Computed values

formula  symmetry  system  method  vacuum work function [eV]
BaPt2Al2  P4/nmm  (100) surface, 6.6 Å film  r²SCAN  3.36
Bi3SnAu3  -  (10-11)-oriented film, about 14 Å thick (on the ordered crystal's own axes), with Pb for the outermost Bi  r²SCAN  3.74
PtCu3Zn  C2/m  (100) surface, 8.2 Å film  HSE  4.24
ZrHfCN(11-20)  P3m1, trigonal  8.0 Å film  r2SCAN+SOC  3.48
D022 Ni3Ta(100)  -  3.6 Å film  r²SCAN  4.61
Ru2MoNb3  -  (010)-oriented film, about 13 Å thick ({110} on the underlying cubic axes)  HSE  4.53
WMoCr  P3m1  (11-20) surface, 8.6 Å film  GGA-PBEsol  4.84
PtRh2V3(110)  P4/mmm, tetragonal  7.6 Å film  HSEsol  4.78